Simulation summary

Sc2TeSe (P-6m2), +1.5% uniaxial strain along [0001] / rSCAN / density of states within about 0.2 eV of the Fermi energy: 0.668 states/eV per atom / Fermi velocity averaged over the Fermi surface: 3.081 10⁵ m/s / E_strained − E_unstrained: 1.353 meV/atom / uniaxial normal stress (compression negative): 1.242 GPa
Fe1 Mn1 Ni10 (#12) / MEAM (force field) / mean atomic volume: 11 Å³/atom
As1 Ga1 In4 N4 (#8) / DFT-HSE06 / calculated energy band gap: 0.0 eV
La4SiGeS2 (I-4m2) / DFT-PBEsol / formation enthalpy: -1.5 eV per atom
GaAl3As4 (P-43m), -1.5% biaxial strain in the (001) plane / DFT-PBEsol / mean atomic volume: 23 Å³/atom
Bi1 La1 Li2 S3 Se1 (#6) / rSCAN (remark: doubtful: it includes the strain energy of another functional's geometry) / formation enthalpy: -1.4 eV per atom
Ca4 Co1 (#221) / DFT-r2SCAN (remark: without LO-TO splitting) / highest optical phonon frequency at Γ: 200 1/cm
ordered Hf0.5Ti0.5Al2 (#216) / SCAN / formation enthalpy: -0.4 eV per atom
cesium triiodide (CsI3) (#166) / DFT-r2SCAN / mean electronic dielectric constant ε_∞: 4.054 / polarization-averaged long-wavelength refractive index: 2.014
Cd6 S1 Se4 Te1 (#156) / DFT-PBEsol / bulk modulus B_0: 51 GPa
Zn8Se3Te5 (P3m1) / DFT-PBEsol / formation enthalpy: -0.5 eV per atom
AgTlI4 (I-4), at 3 GPa / DFT-PBEsol / calculated energy band gap: 0.2 eV
Mg1 Mo2 Rh3 (#123) / DFT-r2SCAN / lattice constant a: 2.805 angstrom / c lattice constant: 11.15 angstrom / crystal density: 9.936 g/cc / average nearest-neighbor distance: 2.692 angstrom
O1 Pb2 Sn1 Sr1 (#123) / DFT-HSE06 / formation enthalpy: -0.7 eV per atom
ordered TaAs0.5P0.5 (#160) / DFT-HSE06 / calculated energy band gap: 0.0 eV
Mg1 Pb2 S1 Se3 Sn1 (#6) / DFT-HSE06 / formation enthalpy: -0.7 eV per atom